Calculated properties

Q: What does PBEsol on r²SCAN+rVV10 geometries give for a substrate-free Hf$_{0.5}$Zr$_{0.5}$O$_{2}$ film 8 cation layers thick, cut parallel to the (100) plane of the tetragonal P42/nmc crystal (indexed on a 3.6 × 3.6 × 5.2 Å cell, Hf and Zr in alternate planes, with 1 NH3 taken up on each face per 37 Å² cell) (remark: not checked against measurements; the bare film is only metastable; it may have no barrier to the lower form; only metastable)?
A: The [E(slab + n NH$_{3}$) − E(bare slab) − n E(NH$_{3}$)]/n is -1.515 eV.

Task: estimate the one-shot HSE06 on r²SCAN+rVV10 orbitals and geometries result for a substrate-free ZrO$_{2}$ film with a thickness of 8 cation layers, cut parallel to the (011) plane of the polar Pca21 crystal (polar axis c, with 2 × (OH⁻ added on the positive face and H⁺ added on the negative face) per 38 Å² cell) (remark: not checked against measurements; includes the effect of the field from its faces' net charge; the bare film is only metastable; it may have no barrier to the lower form; only metastable).
Answer: H$_{2}$O adsorption energy per pair of charges placed on the faces, relative to the clean slab (negative if exothermic) -1.345 eV

Q: What does r²SCAN+rVV10 give for a substrate-free HfO$_{2}$ film with a thickness of 8 cation layers, cut parallel to the (101) plane of the polar Pca21 crystal (polar axis c, with 2 H2O taken up on each face and 1 × (H⁺ taken off on the positive face and H⁺ added on the negative face) per 36 Å² cell) (remark: not checked against measurements; the bare film is only metastable)?
A: The change in total energy per cell when the adsorbate-free film takes up H$_{2}$O (negative if stabilizing) is -9.105 eV.